{"compound": "Ti4Cd2O", "space_group": "C2/m", "method": "r2SCAN meta-GGA", "density [g/cm³]": 6.37, "energy above competing phases [meV/atom]": 97, "cohesive energy [eV/atom]": 4.18, "states at Fermi level [per eV per atom]": 0.62}